Calculated properties

compound, symmetry, functional, shear modulus [GPa], E [GPa]
Nd2BiHfO4, P4/mmm, r²SCAN, 53, 137
FeTaN₂, "P6₃/mmc, #194", r²SCAN, 158, 401
Cr₂TiV₂O₁₀, "Pm, #6", r2SCAN+U, 69, 174
TlNbO₂F₂, "Pc, #7", r2SCAN+rVV10, 22.8, 60.5